Computed values

Hf2Ti3NbN6 [C2/m] / GGA-PBEsol / logarithmic average phonon frequency ω_log 25.4 meV / λ_L (clean limit) 43 nm / ξ_clean 28 nm / Fermi-surface variation of the superconducting energy gap Δ 36 % / λ⟨ω²⟩ 1193 meV²
tetragonal In₂La₅Ba [P4/mmm] / GGA-PBEsol / logarithmic average phonon frequency ω_log 6.5 meV / λ_L (clean limit) 89 nm / ξ_clean 29 nm / Fermi-surface variation of the superconducting energy gap Δ 32 % / λ⟨ω²⟩ 66 meV²
monoclinic SnBiSe₃ [P2₁/m] / GGA-PBEsol / logarithmic average phonon frequency ω_log 6.8 meV / λ_L (clean limit) 121 nm / ξ_clean 115 nm / Fermi-surface variation of the superconducting energy gap Δ 26 % / λ⟨ω²⟩ 63 meV²
trigonal ScAsS [P3m1], spin-orbit: if heavy / r²SCAN / logarithmic average phonon frequency ω_log 21.1 meV / defect-free London length λ_L calculated with r2SCAN, including the spin-orbit correction if any 95 nm / ξ_clean (r²SCAN, incl. spin-orbit coupling correction, if any) 2569 nm / product λ⟨ω²⟩ of EPC constant and mean square phonon frequency in r2SCAN, with any SOC correction 213 meV²
NbTcSi [P-62m] / GGA-PBEsol / logarithmic average phonon frequency ω_log 20.2 meV / λ_L (clean limit) 97 nm / ξ_clean 11 nm / Fermi-surface variation of the superconducting energy gap Δ 37 % / λ⟨ω²⟩ 536 meV²
tetragonal Be₄Co [I4/m], spin-orbit: if heavy / r²SCAN / logarithmic average phonon frequency ω_log 33.2 meV / defect-free London length λ_L calculated with r2SCAN, including the spin-orbit correction if any 53 nm / ξ_clean (r²SCAN, incl. spin-orbit coupling correction, if any) 323 nm / superconducting gap variation across the Fermi surface (r2SCAN, SOC-corrected where applicable) 74 % / product λ⟨ω²⟩ of EPC constant and mean square phonon frequency in r2SCAN, with any SOC correction 913 meV²
Y4Se3S [I4/mmm] / GGA-PBEsol / logarithmic average phonon frequency ω_log 12.0 meV / λ_L (clean limit) 44 nm / ξ_clean 154 nm / Fermi-surface variation of the superconducting energy gap Δ 54 % / λ⟨ω²⟩ 159 meV²
rhombohedral Sc₃O₂S₂ [R-3m] / GGA-PBEsol / logarithmic average phonon frequency ω_log 33.8 meV / λ_L (clean limit) 95 nm / ξ_clean 10 nm / Fermi-surface variation of the superconducting energy gap Δ 117 % / λ⟨ω²⟩ 1490 meV²
rhombohedral Nb₄C₃O₂ [R-3m] / GGA-PBEsol / logarithmic average phonon frequency ω_log 25.8 meV / λ_L (clean limit) 80 nm / ξ_clean 16 nm / Fermi-surface variation of the superconducting energy gap Δ 27 % / λ⟨ω²⟩ 1282 meV²
tetragonal VTi₄C₅ [I4/m], spin-orbit: if heavy / r²SCAN / logarithmic average phonon frequency ω_log 39.1 meV / defect-free London length λ_L calculated with r2SCAN, including the spin-orbit correction if any 56 nm / ξ_clean (r²SCAN, incl. spin-orbit coupling correction, if any) 330 nm / superconducting gap variation across the Fermi surface (r2SCAN, SOC-corrected where applicable) 60 % / product λ⟨ω²⟩ of EPC constant and mean square phonon frequency in r2SCAN, with any SOC correction 1114 meV²
orthorhombic ordered Na₀.₅Li₀.₅C₆ [Pmmm], spin-orbit: if heavy / r²SCAN / logarithmic average phonon frequency ω_log 90.6 meV / defect-free London length λ_L calculated with r2SCAN, including the spin-orbit correction if any 43 nm / ξ_clean (r²SCAN, incl. spin-orbit coupling correction, if any) 437 nm / superconducting gap variation across the Fermi surface (r2SCAN, SOC-corrected where applicable) 9 % / product λ⟨ω²⟩ of EPC constant and mean square phonon frequency in r2SCAN, with any SOC correction 7603 meV²
tetragonal MoV₅Ge₂ [P-4m2] / GGA-PBEsol / logarithmic average phonon frequency ω_log 24.2 meV / λ_L (clean limit) 105 nm / ξ_clean 4 nm / Fermi-surface variation of the superconducting energy gap Δ 30 % / λ⟨ω²⟩ 817 meV²
cubic SiB₄P₃ [P-43m], spin-orbit: if heavy / r²SCAN / logarithmic average phonon frequency ω_log 52.6 meV / defect-free London length λ_L calculated with r2SCAN, including the spin-orbit correction if any 49 nm / ξ_clean (r²SCAN, incl. spin-orbit coupling correction, if any) 97 nm / superconducting gap variation across the Fermi surface (r2SCAN, SOC-corrected where applicable) 17 % / product λ⟨ω²⟩ of EPC constant and mean square phonon frequency in r2SCAN, with any SOC correction 2319 meV²
LiNbB4 [P6/mmm], spin-orbit: if heavy / r²SCAN / logarithmic average phonon frequency ω_log 48.0 meV / product λ⟨ω²⟩ of EPC constant and mean square phonon frequency in r2SCAN, with any SOC correction 582 meV²
Ti₄SiC₃ MAX phase / GGA-PBEsol / logarithmic average phonon frequency ω_log 34.1 meV / λ_L (clean limit) 62 nm / ξ_clean 1019 nm / λ⟨ω²⟩ 729 meV²
MgNbB4 [P6/mmm], spin-orbit: if heavy / r²SCAN / logarithmic average phonon frequency ω_log 38.6 meV / defect-free London length λ_L calculated with r2SCAN, including the spin-orbit correction if any 46 nm / ξ_clean (r²SCAN, incl. spin-orbit coupling correction, if any) 69 nm / superconducting gap variation across the Fermi surface (r2SCAN, SOC-corrected where applicable) 152 % / product λ⟨ω²⟩ of EPC constant and mean square phonon frequency in r2SCAN, with any SOC correction 1820 meV²
tetragonal NbB₂ [I4₁/amd] / GGA-PBEsol / logarithmic average phonon frequency ω_log 36.4 meV / λ_L (clean limit) 31 nm / ξ_clean 103 nm / Fermi-surface variation of the superconducting energy gap Δ 30 % / λ⟨ω²⟩ 1471 meV²
cubic Rb₃Po₄O₁₂ [Im-3m] / GGA-PBEsol / logarithmic average phonon frequency ω_log 38.1 meV / λ_L (clean limit) 69 nm / ξ_clean 92 nm / Fermi-surface variation of the superconducting energy gap Δ 20 % / λ⟨ω²⟩ 1177 meV²
orthorhombic BeScB₂ [Cmcm], spin-orbit: if heavy / r²SCAN / logarithmic average phonon frequency ω_log 54.2 meV / product λ⟨ω²⟩ of EPC constant and mean square phonon frequency in r2SCAN, with any SOC correction 1105 meV²
hexagonal BeCa₂Si₃ [P6/mmm], spin-orbit: if heavy / r²SCAN / logarithmic average phonon frequency ω_log 21.3 meV / defect-free London length λ_L calculated with r2SCAN, including the spin-orbit correction if any 71 nm / ξ_clean (r²SCAN, incl. spin-orbit coupling correction, if any) 374 nm / superconducting gap variation across the Fermi surface (r2SCAN, SOC-corrected where applicable) 116 % / product λ⟨ω²⟩ of EPC constant and mean square phonon frequency in r2SCAN, with any SOC correction 358 meV²
orthorhombic PtNbGe [Pnma] / r²SCAN / logarithmic average phonon frequency ω_log 8.4 meV / London magnetic penetration depth of the defect-free crystal from r2SCAN 103 nm / r2SCAN superconducting coherence length in the clean limit 27 nm / relative width of the superconducting gap distribution on the Fermi surface (r2SCAN functional) 44 % / λ⟨ω²⟩ (r2SCAN) 152 meV²
Ti6PtPb [Pm-3] / GGA-PBEsol / logarithmic average phonon frequency ω_log 19.5 meV / λ_L (clean limit) 92 nm / ξ_clean 24 nm / Fermi-surface variation of the superconducting energy gap Δ 35 % / λ⟨ω²⟩ 347 meV²
Li2Nb5Pd [P4/nmm] / GGA-PBEsol / logarithmic average phonon frequency ω_log 14.2 meV / λ_L (clean limit) 57 nm / ξ_clean 38 nm / Fermi-surface variation of the superconducting energy gap Δ 64 % / λ⟨ω²⟩ 283 meV²